Calculations on the point defect V_Li⁰ (site 1 of 2) in orthorhombic cesium lithium gallium oxide Cs2Li3GaO4 [Ibam] (40-atom supercell, referenced to the pure elements) with PBEsol+D3(BJ) (remark: doubtful: it includes the strain energy of another functional's geometry) yield an E_form of 4.25 eV.
With PBEsol+DMFT, we obtain for the point defect Mg_Ag (next to 9 Ag and 3 Ru) in trigonal Ru-Co-Ag compound RuCoAg2 [P-3m1] (25% Mg doping) a largest local d moment surviving at long times in the paramagnet of 1.249 μB and a largest instantaneous d-electron local moment of 1.796 μB.
Calculations on rhombohedral Ni-Cu-Sn compound NiCu2Sn4 [R-3m] with PBEsol yield a cell volume per atom of 19.1 A^3/atom.
Calculations on the point defect Ga_Hg in cubic Ag-Hg compound Ag3Hg [Pm-3m] (sublattice concentration 1/8) with WC yield a mean density of states in a window of roughly ±0.4 eV centred on E_F of 0.272 states/eV per atom.